First-principles data

Crystal  Space group  Theory  Remark  E_form [eV per atom]
TiPdSi  Pnma  PET-OMat-S (machine-learned potential)  -  -0.84
ZrPdGa  P63/mmc  DFT-PBEsol  -  -0.79
CsBaSb  P63/mmc  hybrid DFT (HSE06)  -  -0.88
SrPt3C  P4mm  vdW-DF3-opt1  doubtful: it includes the strain energy of another functional's geometry  -0.26